reaction SiH3Cl* → SiH3* + Cl* on Si-terminated NiSi2(111) precovered with 3.3 (EtCp) per nm², periodic surface cell of 1.54 square nanometres
functional: harmonic transition-state theory on r2SCAN+rVV10//rev-vdW-DF2
remark: the same calculation in rev-vdW-DF2 missed its lab check on clean surfaces' barriers; the layer rearranges into a lower form than its reference; the layer has a lower arrangement that the search missed; the barrier may be too high, as the path starts above the reactants' lowest state; the surface itself rearranges; the search may have missed a lower arrangement of the layer
log₁₀(k_−1/s⁻¹), reverse step, per site with θ = 1 for each reacting adsorbate, T = 300 °C: -3.0

the reaction CH3O* → CH3* + O* on Si-terminated C54-TiSi2(111)
functional: harmonic transition-state theory on r2SCAN+rVV10//rev-vdW-DF2
remark: the same calculation in rev-vdW-DF2 missed its lab check on barriers; a lower minimum than the products' lies just after the saddle
log₁₀(k_−1/s⁻¹), reverse step, per site with θ = 1 for each reacting adsorbate, T = 300 °C: -8.0

SiI2* → SiI* + I* on the Si-terminated TaSi2(10-12) surface
functional: harmonic transition-state theory on rev-vdW-DF2
remark: this method missed its lab check on barriers; the surface itself rearranges
log₁₀(k_−1/s⁻¹), reverse step, per site with θ = 1 for each reacting adsorbate, T = 300 °C: 4.5

Ti(CH3)* + H* → Ti* + CH4* on TiN(100) (mixed N/Ti termination)
functional: harmonic transition-state theory on rev-vdW-DF2
remark: this method missed its lab check on barriers; the saddle is only one stage's, and another may be higher; DFT didn't follow the whole path
log₁₀(k_−1/s⁻¹), reverse step, per site with θ = 1 for each reacting adsorbate, T = 300 °C: 10.3

reaction Si2H6* → 2 SiH3* on Mo/Si-terminated tetragonal MoSi2(110)
functional: harmonic transition-state theory on RPBE//rev-vdW-DF2
remark: it probably has a faster way to split
log₁₀(k_−1/s⁻¹), reverse step, per site with θ = 1 for each reacting adsorbate, T = 300 °C: 8.8
log10 of the reaction probability per incident gas molecule at 300 °C: 0.0

CHNH(ads) → HCN(ads) + H(ads) on Si-terminated tetragonal WSi2(112)
functional: harmonic transition-state theory on RPBE//rev-vdW-DF2
remark: the surface itself rearranges
log₁₀(k_−1/s⁻¹), reverse step, per site with θ = 1 for each reacting adsorbate, T = 300 °C: 3.5

Mo(HCl)NCl2* dissociation to MoNCl2* + HCl* on β-Mo2N(001) (Mo/N termination)
functional: harmonic transition-state theory on RPBE//rev-vdW-DF2
log₁₀(k_−1/s⁻¹), reverse step, per site with θ = 1 for each reacting adsorbate, T = 300 °C: 10.5

reaction Al(CH3CH(CH2)CH3)3Cl* + Cu* → Al(CH3CH(CH2)CH3)2Cl* + Cu(CH3CH(CH2)CH3)* on Al-terminated θ-CuAl2(001)
functional: harmonic transition-state theory on r2SCAN+rVV10//rev-vdW-DF2
remark: the same calculation in rev-vdW-DF2 missed its lab check on barriers; the saddle is only one stage's, and another may be higher; DFT didn't follow the whole path; the saddle is mainly another motion than the bond's breaking
log₁₀(k_−1/s⁻¹), reverse step, per site with θ = 1 for each reacting adsorbate, T = 300 °C: 5.2

reaction MoCp(NO)* → Mo(NO)* + (Cp)* on Mo(111)
functional: harmonic transition-state theory on RPBE//rev-vdW-DF2
remark: a reactant or product has no intact minimum
log₁₀(k_−1/s⁻¹), reverse step, per site with θ = 1 for each reacting adsorbate, T = 300 °C: 5.7

formation of cyclo[C(CH2CH3)CH2CH2CHCH]* and H* from cyclo[C(CH2CH3)CH2CH2CH2CH]* on the Ru(0001) facet
functional: harmonic transition-state theory on RPBE//rev-vdW-DF2
log₁₀(k_−1/s⁻¹), reverse step, per site with θ = 1 for each reacting adsorbate, T = 300 °C: 7.9
log10 of the reaction probability per incident gas molecule at 300 °C: -9.3

surface step Ti(CH3)2* + H* ⟶ Ti(CH3)* + CH4* on Al3Ti(110) terminated by Al
functional: harmonic transition-state theory on RPBE//rev-vdW-DF2
remark: the saddle is only one stage's, and another may be higher; DFT didn't follow the whole path
log₁₀(k_−1/s⁻¹), reverse step, per site with θ = 1 for each reacting adsorbate, T = 300 °C: 4.6

Ti(C2H4)Cl3* → TiCl3* + C2H4* reaction on aluminum-terminated γ-TiAl(110)
functional: harmonic transition-state theory on r2SCAN+rVV10//rev-vdW-DF2
remark: the same calculation in rev-vdW-DF2 missed its lab check on barriers; the energy of spin polarization is rev-vdW-DF2's; the slab's lower magnetic state isn't used
log₁₀(k_−1/s⁻¹), reverse step, per site with θ = 1 for each reacting adsorbate, T = 300 °C: 11.2

*AlH3 + *ScI3 → *AlH3I + *ScI2 on the mixed Al/Sc-terminated Al3Sc(111) surface
functional: harmonic transition-state theory on optB88-vdW//rev-vdW-DF2
remark: the same calculation in rev-vdW-DF2 missed its lab check on barriers; a pose with a barely broken bond is lower; the barrier may be too low, as DFT didn't follow the whole path
log₁₀(k_−1/s⁻¹), reverse step, per site with θ = 1 for each reacting adsorbate, T = 300 °C: 12.7

decomposition SiHF3* → SiHF2* + F* over Si-terminated IrSi(011), indexed with b < a < c
functional: harmonic transition-state theory on RPBE//rev-vdW-DF2
remark: the path may rise further; only an estimate, as no saddle converged; further bonds break past the saddle
log₁₀(k_−1/s⁻¹), reverse step, per site with θ = 1 for each reacting adsorbate, T = 300 °C: -0.5
log10 of the reaction probability per incident gas molecule at 300 °C: -7.5

surface dissociation step CH3N(C)CH2CH2N(CH)CH3* + * → CH3N(C)CH2CH2N(C)CH3* + H* on Al/Co-terminated CoAl(110)
functional: harmonic transition-state theory on rev-vdW-DF2
remark: this method missed its lab check on barriers; no saddle was found on the path
log₁₀(k_−1/s⁻¹), reverse step, per site with θ = 1 for each reacting adsorbate, T = 300 °C: 3.6

reaction P2* → 2 P* on Ni-terminated δ-Ni2Si(100) (axes b < a < c)
functional: harmonic transition-state theory on rev-vdW-DF2
remark: this method missed its lab check on barriers; the surface itself rearranges; the saddle has no imaginary mode on a rigid slab; the barrier may be too low, as DFT didn't follow the whole path
log₁₀(k_−1/s⁻¹), reverse step, per site with θ = 1 for each reacting adsorbate, T = 300 °C: 5.9

the reaction Ta((CH3)3CN)(N(CH3)2)3* → Ta(N(CH3)2)3* + (CH3)3CN* on Al-terminated Al3Ta(110)
functional: harmonic transition-state theory on RPBE//rev-vdW-DF2
log₁₀(k_−1/s⁻¹), reverse step, per site with θ = 1 for each reacting adsorbate, T = 300 °C: -5.3
log10 of the reaction probability per incident gas molecule at 300 °C: -27.7

surface reaction cyclo[C(CH3)(SiI3)CHCHCHCH](ads) → MeCp(ads) + SiI3(ads) on PtSi(011) with Si termination (b < a < c setting)
functional: harmonic transition-state theory on optB88-vdW//rev-vdW-DF2
remark: the same calculation in rev-vdW-DF2 missed its lab check on barriers; a pose with a barely broken bond is lower
log₁₀(k_−1/s⁻¹), reverse step, per site with θ = 1 for each reacting adsorbate, T = 300 °C: -3.1

reaction Si2* → 2 Si* on Ni/Si-terminated NiSi(111)
functional: harmonic transition-state theory on rev-vdW-DF2
remark: this method missed its lab check on barriers; the barrier may be far too high, as the path may not begin at the reactant's lowest pose
log₁₀(k_−1/s⁻¹), reverse step, per site with θ = 1 for each reacting adsorbate, T = 300 °C: 2.5

splitting of Zn(C2H5)2* into co-products Zn(C2H5)* and C2H5* on the (111) face of copper
functional: harmonic transition-state theory on RPBE//rev-vdW-DF2
remark: it probably has a faster way to split; no saddle, as the path falls straight to the products; a reactant or product has no intact minimum
log₁₀(k_−1/s⁻¹), reverse step, per site with θ = 1 for each reacting adsorbate, T = 300 °C: 8.1

WO2Br2* dissociation to WOBr2* + O* at the (110) surface of tungsten
functional: harmonic transition-state theory on RPBE//rev-vdW-DF2
remark: the barrier may be far too high, as the path may not begin at the reactant's lowest pose; no saddle, as the path falls straight to the products; further bonds break past the saddle
log₁₀(k_−1/s⁻¹), reverse step, per site with θ = 1 for each reacting adsorbate, T = 300 °C: 6.6
log10 of the reaction probability per incident gas molecule at 300 °C: 0.0

Si2H6* dissociation to 2 SiH3* on the Si termination of CoSi2(111)
functional: harmonic transition-state theory on r2SCAN+rVV10//rev-vdW-DF2
remark: the same calculation in rev-vdW-DF2 missed its lab check on barriers
log₁₀(k_−1/s⁻¹), reverse step, per site with θ = 1 for each reacting adsorbate, T = 300 °C: -9.3
log10 of the reaction probability per incident gas molecule at 300 °C: -7.1

I loss from SiI3N(C(CH3)(NCH3))(CH3)* to give SiI2N(C(CH3)(NCH3))(CH3)* + I* on the Ru/Si-terminated (110) facet of RuSi (CsCl prototype)
functional: harmonic transition-state theory on RPBE//rev-vdW-DF2
log₁₀(k_−1/s⁻¹), reverse step, per site with θ = 1 for each reacting adsorbate, T = 300 °C: -7.9
log10 of the reaction probability per incident gas molecule at 300 °C: -18.7

the reaction NbI2* → NbI* + I* on Si-terminated NbSi2(10-12)
functional: harmonic transition-state theory on r2SCAN+rVV10//rev-vdW-DF2
remark: the same calculation in rev-vdW-DF2 missed its lab check on barriers
log₁₀(k_−1/s⁻¹), reverse step, per site with θ = 1 for each reacting adsorbate, T = 300 °C: 9.7